{"formula": "clean (110) facet of RuAl", "case": "ordered monolayer of the phosphonic acid C12H11O3P (R-PO(OH)2 → RPO3H* + ½ H2, R = biphenyl-4-yl)", "xc": "BEEF-vdW on rev-vdW-DF2 geometries", "remark": "this kind of calculation missed its lab check; r2SCAN+rVV10's magnetism here may be an artefact", "optimal packing density in terms of energy per molecule, comparing 3.19 and 3.99 [molecules/nm²]": 3.19}
{"formula": "bare tetragonal SrTiO3(001), TiO2-ended", "case": "ordered monolayer of the thiol C10H5F17S (R-SH → RS* + H*, R = 1H,1H,2H,2H-perfluorodecyl, H* on a surface anion)", "xc": "r2SCAN+rVV10 on rev-vdW-DF2 geometries", "remark": "this kind of calculation missed its lab check", "surface density that minimises the energy per adsorbed molecule (1.65, 2.2 and 3.3 compared) [molecules/nm²]": 1.65}
{"formula": "Rh(111) (clean surface)", "case": "ordered monolayer of the phosphonic acid C12H11O3P (R-PO(OH)2 → RPO3H* + ½ H2, R = biphenyl-4-yl)", "xc": "r2SCAN+rVV10 on rev-vdW-DF2 geometries", "remark": "this kind of calculation missed its lab check", "surface density that minimises the energy per adsorbed molecule (3.22, 4.02 and 4.6 compared) [molecules/nm²]": 4.02}
{"formula": "hydroxylated rutile SnO2(110), with 4.7 terminal OH and 4.7 bridging OH per nm²", "case": "ordered monolayer of the aminosilane C12H29NSi (O-H* + R-SiMe2(NMe2) → O-SiMe2R* + HNMe2, R = octyl)", "xc": "r2SCAN+rVV10 on rev-vdW-DF2 geometries", "remark": "this kind of calculation missed its lab check; sensitive to the slab's thickness", "optimal packing density in terms of energy per molecule, comparing 2.33 and 3.11 [molecules/nm²]": 2.33}
{"formula": "clean (10-10) facet of GaN", "case": "ordered monolayer of the sulfonic acid C6H6O3S (R-SO3H → RSO3* + H*, R = phenyl, H* on a surface anion)", "xc": "BEEF-vdW on rev-vdW-DF2 geometries", "remark": "this kind of calculation missed its lab check", "surface density that minimises the energy per adsorbed molecule (2.43, 3.04 and 4.06 compared) [molecules/nm²]": 2.43}
{"formula": "(001) face of bare monoclinic ZrO2", "case": "ordered monolayer of the alcohol C10H5F17O (R-OH → RO* + H*, R = 1H,1H,2H,2H-perfluorodecyl, H* on a surface anion)", "xc": "rev-vdW-DF2", "remark": "this kind of calculation missed its lab check; at one density or more, the reference surface relaxed to a lower form", "surface density that minimises the energy per adsorbed molecule (1.86, 2.48 and 3.73 compared) [molecules/nm²]": 1.86}
{"formula": "Ni(111) (clean surface)", "case": "ordered monolayer of the thiol C11H25NS (R-SH → RS* + ½ H2, R = 11-aminoundecyl)", "xc": "r2SCAN+rVV10 on rev-vdW-DF2 geometries", "remark": "this kind of calculation missed its lab check", "surface density that minimises the energy per adsorbed molecule (3.85, 4.81 and 5.5 compared) [molecules/nm²]": 5.50}
{"formula": "bare Pd(111)", "case": "ordered monolayer of the carboxylic acid C9H18O2 (R-COOH → RCOO* + ½ H2, R = octyl)", "xc": "r2SCAN+rVV10 on rev-vdW-DF2 geometries", "remark": "this kind of calculation missed its lab check; r2SCAN+rVV10's magnetism here may be an artefact", "surface density that minimises the energy per adsorbed molecule (3.81, 4.36 and 5.09 compared) [molecules/nm²]": 3.81}
{"formula": "clean wz-ZnO(10-10) surface", "case": "ordered monolayer of the thiol C11H24OS (R-SH → RS* + H*, R = 11-hydroxyundecyl, H* on a surface anion)", "xc": "r2SCAN+rVV10 on rev-vdW-DF2 geometries", "remark": "this kind of calculation missed its lab check", "surface density that minimises the energy per adsorbed molecule (2.98, 3.98 and 4.47 compared) [molecules/nm²]": 2.98}
{"formula": "pristine (010) surface of β-Ga2O3", "case": "ordered monolayer of the carboxylic acid C5H10O2 (R-COOH → RCOO* + H*, R = butyl, H* on a surface anion)", "xc": "r2SCAN+rVV10 on rev-vdW-DF2 geometries", "remark": "this kind of calculation missed its lab check", "surface density that minimises the energy per adsorbed molecule (1.46, 2.91 and 4.37 compared) [molecules/nm²]": 1.46}
{"formula": "Au(111) (clean surface)", "case": "ordered monolayer of the phosphonic acid C2H7O3P (R-PO(OH)2 → RPO3H* + ½ H2, R = ethyl)", "xc": "BEEF-vdW on rev-vdW-DF2 geometries", "remark": "this kind of calculation missed its lab check; without the herringbone reconstruction", "surface density that minimises the energy per adsorbed molecule (3.43, 3.92 and 4.58 compared) [molecules/nm²]": 3.43}
{"formula": "Cu(110) (clean surface)", "case": "ordered monolayer of the thiol C4H10S (R-SH → RS* + ½ H2, R = butyl)", "xc": "optB88-vdW on rev-vdW-DF2 geometries", "remark": "this kind of calculation missed its lab check; without the metal adatoms that real thiolates bind", "surface density that minimises the energy per adsorbed molecule (3.72, 4.46 and 5.58 compared) [molecules/nm²]": 4.46}
{"formula": "bare Co(0001)", "case": "ordered monolayer of the thiol C11H25NS (R-SH → RS* + ½ H2, R = 11-aminoundecyl)", "xc": "r2SCAN+rVV10 on rev-vdW-DF2 geometries", "remark": "this kind of calculation missed its lab check", "surface density that minimises the energy per adsorbed molecule (3.81, 4.76 and 5.44 compared) [molecules/nm²]": 5.44}
{"formula": "bare NiAl(110)", "case": "ordered monolayer of the amine C18H39N (R-NH2 → RNH2*, R = octadecyl)", "xc": "r2SCAN+rVV10 on rev-vdW-DF2 geometries", "remark": "this kind of calculation missed its lab check", "optimal packing density in terms of energy per molecule, comparing 3.46 and 4.33 [molecules/nm²]": 3.46}
{"formula": "clean (100) facet of TiC", "case": "ordered monolayer of the phosphonic acid C4H11O3P (R-PO(OH)2 → RPO3H* + ½ H2, R = butyl)", "xc": "optB88-vdW on rev-vdW-DF2 geometries", "remark": "this kind of calculation missed its lab check", "surface density that minimises the energy per adsorbed molecule (3.06, 3.57 and 4.29 compared) [molecules/nm²]": 3.57}
{"formula": "(001) face of bare monoclinic HfO2", "case": "ordered monolayer of the carboxylic acid C7H5F9O2 (R-COOH → RCOO* + H*, R = 1H,1H,2H,2H-perfluorohexyl, H* on a surface anion)", "xc": "r2SCAN+rVV10 on rev-vdW-DF2 geometries", "remark": "this kind of calculation missed its lab check; at one density or more, includes a rearrangement of the surface", "surface density that minimises the energy per adsorbed molecule (1.9, 2.53 and 3.79 compared) [molecules/nm²]": 1.90}
{"formula": "Ru(0001) (clean surface)", "case": "ordered monolayer of the sulfonic acid C10H5F17O3S (R-SO3H → RSO3* + ½ H2, R = 1H,1H,2H,2H-perfluorodecyl)", "xc": "rev-vdW-DF2", "remark": "this kind of calculation missed its lab check", "surface density that minimises the energy per adsorbed molecule (2.27, 2.65 and 3.17 compared) [molecules/nm²]": 3.17}
{"formula": "Ir(111) (clean surface)", "case": "ordered monolayer of the sulfonic acid C18H38O3S (R-SO3H → RSO3* + ½ H2, R = octadecyl)", "xc": "optB88-vdW on rev-vdW-DF2 geometries", "remark": "this kind of calculation missed its lab check", "surface density that minimises the energy per adsorbed molecule (3.93, 4.49 and 5.24 compared) [molecules/nm²]": 3.93}
{"formula": "bare AlN(10-10)", "case": "ordered monolayer of the amine C6H7N (R-NH2 → RNH2*, R = phenyl)", "xc": "r2SCAN+rVV10 on rev-vdW-DF2 geometries", "remark": "this kind of calculation missed its lab check; at one density or more, protons moved, so the layer isn't quite the equation's product", "surface density that minimises the energy per adsorbed molecule (2.59, 3.24 and 4.32 compared) [molecules/nm²]": 3.24}
{"formula": "W(110) (clean surface)", "case": "ordered monolayer of the thiol C11H25NS (R-SH → RS* + ½ H2, R = 11-aminoundecyl)", "xc": "BEEF-vdW on rev-vdW-DF2 geometries", "remark": "this kind of calculation missed its lab check", "surface density that minimises the energy per adsorbed molecule (3.54, 4.04 and 4.72 compared) [molecules/nm²]": 3.54}
{"formula": "tetragonal W2N of β-Mo2N type, bare (001) surface", "case": "ordered monolayer of the carboxylic acid C9H18O2 (R-COOH → RCOO* + ½ H2, R = octyl)", "xc": "optB88-vdW on rev-vdW-DF2 geometries", "remark": "this kind of calculation missed its lab check", "optimal packing density in terms of energy per molecule, comparing 3.64 and 5.46 [molecules/nm²]": 5.46}
{"formula": "4H-SiC(0001) surface with 1 ML OH (one per outermost Si atom)", "case": "ordered monolayer of the aminosilane C12H29NSi (O-H* + R-SiMe2(NMe2) → O-SiMe2R* + HNMe2, R = octyl)", "xc": "optB88-vdW on rev-vdW-DF2 geometries", "remark": "this kind of calculation missed its lab check; on the hexagonally stacked one of this polytype's two terraces", "surface density that minimises the energy per adsorbed molecule (2.04, 2.44 and 3.05 compared) [molecules/nm²]": 2.04}